Simulation summary

We ran PET-OMat-S (machine-learned potential) on D022 NbPd3 (remark: without LO-TO splitting) and found that its highest-frequency Γ mode without LO–TO splitting is 196 1/cm.

When trigonal K2CuIrH6 in P-3m1 (under biaxial strain of +1% in the (0001) plane, other dimensions fixed) is calculated with PBEsol+SOC (remark: without LO-TO splitting), the highest-frequency Γ mode without LO–TO splitting is 1940 1/cm.